According to DFT (PBEsol), a native Ca interstitial in orthorhombic calcium monosilicide in Cmcm, #63 (remark: the same calculation in r2SCAN missed its lab check on diffusion in compounds; a lower path may exist) has a migration barrier (along b) of 1.49 eV and an activation energy of diffusion, formation plus migration (along b, stoichiometric crystal at 300 °C) of 4.98 eV.
At the DFT (PBEsol) level, diffusion of the N vacancy along the (10-13) twin boundary in WC-type TaN (remark: not checked against measurements) shows a migration barrier (along [1-210]) of 2.09 eV, a migration barrier (along [30-3-2]) of 4.69 eV, a migration barrier in the easiest direction minus the bulk's of -1.80 eV and a migration barrier in the easiest direction minus the bulk's, plus the segregation energy of -4.29 eV.